At the DFT (PBEsol) level, ordered BaTe0.5SeS0.5 (No. 1) shows a ΘD (elastic) of 156.6 K.
According to HSE06 hybrid DFT, Al2CuRu (No. 225) has a bulk modulus K of 172 GPa.
According to DFT (PBEsol), Al4In2N3Sb3 (No. 156) has a DOS within ~0.4 eV of EF of 0.255 states/eV per atom.
At the DFT-LDA level, Cu2GaNi2Zr (No. 44) shows a DOS within ~0.4 eV of EF of 0.582 states/eV per atom.